Calculated properties

We ran HSE06 on r2SCAN geometries on cubic ZnS (F-43m) with Al at 6.25% of the Zn positions and a dopant density of 1.6 × 10²¹ /cm³ (periodic dopants in charge state q = 0, undoped lattice parameters from r2SCAN, w/o SOC) (remark: not checked against measurements) and found that its number of free electrons per dopant atom is 1 and its calculated undoped band-gap energy Eg0 is 3.355 eV. We ran r²SCAN on R3m-structured InGaZnO4 with 4.9×10²⁰ W atoms per cubic centimeter in place of 4% of its In atoms (Ga/Zn layer-ordered crystal, charge-neutral dopants repeated periodically, cell at the pristine-host r2SCAN lattice, dopant site 3m, spin-orbit omitted) (remark: not checked against measurements; one dopant per cell can't show mixed charge states; dopant states pin the Fermi level, so the carrier count is an estimate) and found that its number of free electrons per dopant atom is 0.72.